Crystal; Case; Theory; Remark; Result
Si-terminated (112) slab of tetragonal MoSi₂ with F substituted at one Si site 0.5 Å below the surface; F displaced from the lattice site after relaxation; BEEF-vdW on rescaled rev-vdW-DF2 geometries; "the same calculation in rev-vdW-DF2 missed its lab check on pure metals; metastable, as a structure with a displaced host atom lies lower"; "E_f(F_Si) vs. HF(g) − 0.5 H₂(g) and solid Si -0.15 eV; energy of the impurity at this site relative to the same kind of site 4.4 Å deep (negative means more stable here) -3.70 eV"
P-doped stepped Ru(101̄5) (one dopant atom on the Ru site 3.9 Å below the surface); -; BEEF-vdW on rescaled rev-vdW-DF2 geometries; the same calculation in rev-vdW-DF2 missed its lab check on pure metals; substitution energy of P for Ru (P referenced to gas-phase PH₃ minus 3/2 H₂, Ru to solid Ru) 0.32 eV
one B dopant at a first-layer Mo lattice site of the Mo(110) slab; -; RPBE on rescaled rev-vdW-DF2 geometries; the same calculation in rev-vdW-DF2 missed its lab check on pure metals; "substitution energy of B for Mo (B referenced to gas-phase BH₃ minus 3/2 H₂, Mo to solid Mo) -0.23 eV; energy of the impurity at this site relative to the same kind of site 4.4 Å deep (negative means more stable here) -1.28 eV"
Pd in place of one Ni atom 0.3 Å below the Ni/Si-terminated NiSi(111) surface; axes b < a < c; rev-vdW-DF2; this method missed its lab check on pure metals; "Pd_Ni defect formation energy (μ_Pd from solid Pd, μ_Ni from ferromagnetic bulk Ni) -0.22 eV; energy of the impurity at this site relative to the same kind of site 4.0 Å deep (negative means more stable here) -0.45 eV"
P in place of one Rh atom 1.8 Å below the Rh(100) surface; -; RPBE on rescaled rev-vdW-DF2 geometries; "the same calculation in rev-vdW-DF2 missed its lab check on pure metals; metastable, as the impurity lies lower away from the site"; "substitution energy of P for Rh (P referenced to gas-phase PH₃ minus 3/2 H₂, Rh to solid Rh) -0.40 eV; energy of the impurity at this site relative to the same kind of site 3.7 Å deep (negative means more stable here) -0.51 eV"
substitutional Mg on one Si site 4.4 Å below the Si-terminated C54-TiSi₂(111) surface; shortest axis a, longest axis c; r2SCAN+rVV10 on rescaled rev-vdW-DF2 geometries; "the same calculation in rev-vdW-DF2 missed its lab check on pure metals; the clean surface is partly reconstructed"; formation energy of substitutional Mg on the Si site (referenced to the elemental solids) 1.38 eV
one Zn atom filling a monovacancy 1.8 Å beneath the Ir(100) surface; -; BEEF-vdW on rescaled rev-vdW-DF2 geometries; "the same calculation in rev-vdW-DF2 missed its lab check on pure metals; the real surface reconstructs, unlike this one"; "formation energy of substitutional Zn on the Ir site (referenced to the elemental solids) -0.01 eV; energy of the impurity at this site relative to the same kind of site 3.8 Å deep (negative means more stable here) -0.02 eV"